Simulation summary

Task: estimate the rev-vdW-DF2 result for Zn2Ge3Pb3O8 (P4mm) (remark: doubtful: the gap is so narrow that the bands may be inverted).
Answer: electron effective mass 0.59 m₀